According to SevenNet-l3i5+D3(BJ) (machine-learned potential), cubic perovskite barium titanium oxide has a ΔE (vs. C2221 phase) of -0.49 meV atom⁻¹.
At the r2SCAN level, monoclinic CoNiSi₄ (No. 12) (-1.6% (001) biaxial strain) shows a calculated bandgap energy of 0.00 eV.